First-principles data

[r2SCAN+rVV10] TiPdSi (P6̄2m), on the lattice of TiCoSi: calculated E_g = 0.0 eV
[HSE] PtAs2 (Pa-3): calculated E_g = 0.7 eV; vs measured: band gap = 0.5 eV (ceramic, thermal gap, approximate, resistivity vs temperature)
[HSE] Rb₂AuCl (P4/mmm): calculated E_g = 1.8 eV
[r²SCAN] Ba₃Zn₂P₄ (C2/m): calculated E_g = 0.0 eV
[mBJ] Be₃CdTe₄ (P4̄3m): calculated E_g = 2.5 eV
[DSH] CaPdBi₂O₆ (R3): calculated E_g = 2.9 eV
[revM06] ordered PbS₀.₇₅Te₀.₂₅ (Cmmm): calculated E_g = 2.1 eV
[HSE] Ti2V3C4 (C2/m), at 12 GPa: calculated E_g = 0.0 eV
[PBEsol+SOC] Zr₄N (Pm3̄m): calculated E_g = 0.0 eV
[HSE] Pt₂CoAl₃ (P4/mmm): calculated E_g = 0.0 eV
[WC] zinc-blende BeS (F-43m), +1.5% biaxial strain in the (110) plane: calculated E_g = 2.9 eV; vs measured: unstrained BeS (F-43m): band gap = 5.5 eV
[HSE] rutile tin(IV) oxide (P4₂/mnm), -3% uniaxial strain along [001], other dimensions held: calculated E_g = 3.4 eV; vs measured: SnO2 (P42/mnm): band gap = 3.6 eV (n-type)
[HSE06+D3(BJ)] In₃GaSe₂S₂ (R3m), -1.5% uniaxial strain along [11-20]: calculated E_g = 1.6 eV
[r2SCAN0] BaSrO2 (P4/mmm): calculated E_g = 4.6 eV
[HSE] ZrSn₃Te₈ (P2/m): calculated E_g = 0.0 eV
[LDA] Fe₂CoPd₃ (P2/m): calculated E_g = 0.0 eV
[HSE12s] CuHg₂BS₄ (I4̄), -0.75% uniaxial strain along [100]: calculated E_g = 1.4 eV
[LDA] TiCuB (Cmcm), -0.75% biaxial strain in the (001) plane: calculated E_g = 0.0 eV
[r²SCAN] Ti₂WNi (Fm3̄m), +1.5% uniaxial strain along [001], other dimensions held: calculated E_g = 0.0 eV
[r2SCANh] RbAg₂RhF₆ (R3̄), -0.8% biaxial strain in the (11-20) plane: calculated E_g = 3.2 eV
[SCAN0] BeZn₃Se₄ (I4̄2m): calculated E_g = 4.0 eV
[optB86b-vdW] Hf₂TiSeS₅ (P1): calculated E_g = 0.5 eV
[HSE] zirconium disilicide (Cmcm), at 12 GPa: calculated E_g = 0.0 eV; vs measured: ZrSi2 (Cmcm) at ambient pressure: band gap = 0 eV (metallic, no gap)
[N12-SX] KAgSe (P6₃/mmc): calculated E_g = 1.0 eV
[DD-r2SCANH] InGa₂AlSb₄ (Amm2): calculated E_g = 0.7 eV
[HSE12s] CuAu-ordered copper indium disulfide: calculated E_g = 1.4 eV; vs measured: CuInS2 (chalcopyrite, I-42d): band gap = 1.55 eV
[HSE] BaMg2AgIn (I4mm): calculated E_g = 0.0 eV
[r²SCAN] ordered Zr₀.₇₅Ti₀.₂₅S₂ (R3̄m): calculated E_g = 0.4 eV
[HSE] NiAuAl2 (R3m): calculated E_g = 0.0 eV
[r²SCAN] PbSiO₄ (Cmmm): calculated E_g = 0.6 eV
[HSE] KNaLiVSe4 (I-4): calculated E_g = 1.9 eV
[HSE] niobium diphosphide (C2/m), -1% biaxial strain in the (001) plane: calculated E_g = 0.0 eV